Computed values

Crystal; Space group; Case; Functional; Remark; Result
orthorhombic InAl₃AsSb₃; Pmm2; same cell size and shape as InAl₃PSb₃; DFT-PBEsol; -; "shear modulus (VRH average) 27.85 GPa; Hill Young's modulus EH 72.63 GPa; VRH Poisson's ratio 0.304; polycrystalline longitudinal sound velocity 4.578 km/s; vt (polycrystal) 2.431 km/s"
orthorhombic Cr₄Fe₂AlGa; Pmmn; biaxial ε∥ = -2%, (010) plane; MS-PBEl; -; N(E) within ~0.4 eV of EF 0.691 states/eV per atom
orthorhombic Ag₂FeSnS₄; Fmm2; -; DFT-HSE06; -; magnetic moment per atom 0.0 Bohr magnetons per atom
tetragonal ZrPt₅Co₂; I4/mmm; -; DFT-r2SCAN; -; "density 16.52 g cm⁻³; nearest-neighbor distance averaged over all atoms 2.660 Å; cell length a 3.932 Å; unit-cell edge length c 15.40 Å; mean distance between the cobalt site and the 12 closest atoms 2.697 Å"
orthorhombic Tl₃GaAlSb₅; Imm2; biaxial ε∥ = -1.6%, (010) plane; PET-OMat-S (machine-learned potential); -; "strain energy Es 4.029 meV/atom; half-trace of the in-plane stress tensor (compression negative) -1.144 GPa"
monoclinic Mg₃HgSSe₃; Pm; -; DFT-HSE06; -; enthalpy of formation -1.2 eV/atom
orthorhombic SrRhO₃; Imma; -; DFT-HSE06; -; magnetic moment per atom 0.2 Bohr magnetons per atom
UFe3B2; P6/mmm; +1.5% biaxial strain in the (0001) plane; CHGNet 0.3.0 (machine-learned potential); -; minimum optical phonon frequency ω_min at the Γ point (imaginary modes negative) 54.07 cm-1
tetragonal Sc₄HfNi₅; P4/mmm; -; SG4; -; N(E) within ~0.2 eV of EF 0.745 states/eV per atom
orthorhombic CuC₂N₃; Cmcm; +2% [001] uniaxial strain; r2SCAN+D3(BJ); -; calculated lowest direct band-gap energy E_dir 2.414 eV
C8H26Al2N4; P-1; at 1.5 GPa; HSE06+D3; -; calculated band gap Eg 5.0 eV
orthorhombic TiTaIrNi₅; Pmm2; biaxial ε∥ = -1.5%, (010) plane; DFT-HSE06; -; atomic volume 12 A^3/atom
orthorhombic Ag₂SbAlSe₄; Ama2; -; DFT-HSE06; -; calculated band gap Eg 0.4 eV
trigonal Hf₃TiBi₂As₂; P3m1; -; DFT-r2SCAN; -; "cell length a 3.902 Å; unit-cell edge length c 13.22 Å; density 10.96 g cm⁻³; nearest-neighbor distance averaged over all atoms 2.707 Å"
tetragonal Mn₂Fe₄SiGe; P4/mmm; -; optB88-vdW; -; "N(E) within ~0.2 eV of EF 0.979 states/eV per atom; spin polarization around the Fermi energy 97.45 %; maximum local spin moment 2.571 μB"
monoclinic C₅FeS₅; C2/c; under an applied pressure of 6 GPa; r2SCAN+rVV10; -; direction-averaged hole mass mh (harmonic mean) 1.121 m_0
Rb2InGaAs2O; Cm; at 3 GPa; DFT-HSE06; -; calculated band gap Eg 1.9 eV
monoclinic Ag₅Ga₃; C2/m; -; DFT-PBEsol; -; atomic volume 16 A^3/atom
trigonal SrBa₃Au₄; P3m1; -; MS-PBEl; -; N(E) within ~0.2 eV of EF 0.620 states/eV per atom
MgPtNiIn; F-43m; +2% uniaxial strain along [111]; DFT-PBEsol; -; "N(E) within ~0.2 eV of EF 0.514 states/eV per atom; Fermi velocity averaged over the Fermi surface 6.625 10⁵ m/s; strain energy Es 3.204 meV/atom; uniaxial stress σ (positive in tension) 3.419 GPa"
Li2RhO3; Immm; -; OFR2; -; N(E) within ~0.2 eV of EF 0.501 states/eV per atom
monoclinic RbVOBr₄; C2; -; r2SCAN+D3(BJ); doubtful; electron effective mass 3.25 m_0
tetragonal Mn₃PtN; P4̄m2; -; mBEEF; doubtful: it includes the strain energy of another functional's geometry; enthalpy of formation -0.6 eV/atom
monoclinic ScVTa₂O₈; P2; -; DFT-r2SCAN; -; "cell length a 4.724 Å; b-axis lattice constant 5.662 Å; unit-cell edge length c 5.093 Å; density 7.141 g cm⁻³; nearest-neighbor distance averaged over all atoms 1.954 Å; lattice parameter β (conventional cell) 90.03 deg"
rhombohedral Rb₂K₂CdP₂; R3̄m; -; PET-OMat-S (machine-learned potential); -; bulk modulus K 14 GPa
monoclinic NbTe₂; -; biaxial ε∥ = -1%, (100) plane; DFT-r2SCAN; -; N(E) within ~0.2 eV of EF 0.411 states/eV per atom
trigonal MnCo₃Al₂; P3̄m1; -; PET-OMat-S (machine-learned potential); -; enthalpy of formation -0.4 eV/atom
MnAg5; Cmmm; -; MACE-MPA-0 (machine-learned potential); -; bulk modulus K 86 GPa
tetragonal CsNaCd₂P₂; P4mm; -; DFT-HSE06; -; enthalpy of formation -0.3 eV/atom
cubic ScMnIr₄; F4̄3m; -; DFT-r2SCAN; not the ground state; magnetic moment per atom 0.9 Bohr magnetons per atom
trigonal VTa₂TiN₄; P3m1; -; MACE-MPA-0 (machine-learned potential); -; bulk modulus K 333 GPa
RhCu3Al3; R3m; -; DFT-r2SCAN; -; "density 6.670 g cm⁻³; nearest-neighbor distance averaged over all atoms 2.565 Å; cell length a 2.756 Å; unit-cell edge length c 42.52 Å; mean distance between the rhodium site and the 12 closest atoms 2.663 Å"